DFT results

We ran r2SCAN+rVV10 on r2SCAN geometries on cleavage through a sheet of interstitial N in the (100) plane of Mo in Im-3m (2.52 N per nm² or 1 per 4 primitive cells of the plane, neutral cell, cut between atomic planes 1.58 Å apart) (remark: not checked against measurements; r2SCAN probably overstates the clean faces' magnetism) and found that its change in the relaxed work of separation per N atom (its segregation energy from the crystal to the new surface, negative if it embrittles) is -2.78 eV, its relative change in the relaxed work of separation (from the pure crystal's) is -15.0 % and its relaxed work of separation (both faces together) is 6.36 J/m².